Simulation summary

Crystal, Symmetry, Case, Method, Result
Li2SiO3, Cmc21, "(110) surface, 4.7 Å film", SevenNet-l3i5 (machine-learned potential), surface energy 0.92 J/m^2
HfMoGe, Pnma, "(100) surface, 3.5 Å film", r²SCAN, work function 3.55 eV
La2RhSe(11-20) surface, R-3m, 6.2 Å film, r²SCAN, surface energy 1.06 J/m^2
BaIn4IrRh2(10-10) surface, R-3m, 6.5 Å film, r²SCAN, surface energy 1.18 J/m^2